Calculated properties

Crystal  Symmetry  Method  Remark  E_form [eV per atom]
Sn3TeSe8  R-3m  r2SCAN-L  doubtful: it includes the strain energy of another functional's geometry  -0.29